Simulation summary

When gaseous WOCl4(SMe2) (name: tetrachloro(dimethyl sulfide)oxotungsten) is calculated with r2SCAN-D4//ωB97X-D3(BJ) (remark: not checked against measurements), the vertical ionization energy is 9.34 eV, the vertical electron affinity is 2.80 eV, the adiabatic electron affinity is 3.07 eV and the anion vertical detachment energy is 3.22 eV.

When gaseous V(SH) (name: (sulfanyl)vanadium) is calculated with PBE0-D3(BJ)//ωB97X-D3(BJ) (remark: not checked against measurements), the vertical ionization energy is 7.14 eV, the adiabatic ionization energy is 7.10 eV and the adiabatic electron affinity is 0.77 eV.

We ran PBE0-D3(BJ)//ωB97X-D3(BJ) on gaseous SiCl3Br (name: bromotrichlorosilane) and found that its vertical ionization energy is 10.95 eV and its adiabatic ionization energy is 10.66 eV.

When gaseous SiMe2(NHSiMe3) (name: dimethyl(trimethylsilylamido)silicon) is calculated with PBE0-D3(BJ)//ωB97X-D3(BJ) (remark: not checked against measurements), the vertical ionization energy is 6.61 eV, the adiabatic ionization energy is 5.46 eV, the vertical electron affinity is 0.11 eV, the adiabatic electron affinity is 0.87 eV and the anion vertical detachment energy is 1.63 eV.

When gaseous NiCl2(C2H4) (name: dichloro(ethylene)nickel) is calculated with CCSD(T)//ωB97X-D3(BJ) (remark: not checked against measurements), the vertical ionization energy is 10.19 eV, the vertical electron affinity is 2.62 eV, the adiabatic electron affinity is 2.94 eV and the anion vertical detachment energy is 3.33 eV.

When gaseous Se(iPr)2 (name: diisopropylselenium) is calculated with B2GP-PLYP-D3(BJ)//ωB97X-D3(BJ), the vertical ionization energy is 7.91 eV.

When gaseous SiMe2(NH2) (name: amidodimethylsilicon) is calculated with ωB97M-V//ωB97X-D3(BJ) (remark: not checked against measurements), the vertical ionization energy is 6.68 eV, the adiabatic ionization energy is 5.54 eV, the vertical electron affinity is 0.15 eV, the adiabatic electron affinity is 0.83 eV and the anion vertical detachment energy is 1.54 eV.

When gaseous Ir(MeCp)(chd) (name: (1,3-cyclohexadiene)(methylcyclopentadienyl)iridium) is calculated with r2SCAN-D4//ωB97X-D3(BJ) (remark: not checked against measurements), the vertical ionization energy is 7.00 eV and the adiabatic ionization energy is 6.53 eV.